VF₂ [I4/m] | r2SCAN+U | formation enthalpy: -2.93 eV/atom
Mg2Nb2O7 [C2/m] | r2SCANh | formation enthalpy: -2.95 eV/atom
NaSr₅Mn₆O₁₈ [P6₃/mcm] | DFT-r2SCAN | formation enthalpy: -2.46 eV/atom
Sc₄Zr₃Ta₄C₈ [C2/m] | DFT-r2SCAN | formation enthalpy: -0.71 eV/atom
AuGaS₂ [Ibam] | r2SCAN+rVV10 | formation enthalpy: -0.54 eV/atom
V₄Os [P4₂/m] | DFT-r2SCAN | formation enthalpy: -0.30 eV/atom
Ca₄Ti₃O₁₀ [P2₁/c] | DFT-HSE06 | formation enthalpy: -3.24 eV/atom [expt.: Ca4Ti3O10 (Pbca): formation enthalpy = -5664.7 kJ/mol (298 K)]
TlIn₃₀TcO₃₂ [P4mm] | DFT-r2SCAN | formation enthalpy: -1.50 eV/atom
CoNi [R-3m] | DFT-r2SCAN | formation enthalpy: 0.01 eV/atom
BeCo₂Al₆O₁₂ [P3̄m1] | r2SCAN+U | formation enthalpy: -2.98 eV/atom
Sr₂IrTaO₆ [P2₁/c] | DFT-r2SCAN | formation enthalpy: -2.68 eV/atom
AlSCl₇ [Pc] | r2SCAN+rVV10 | formation enthalpy: -1.05 eV/atom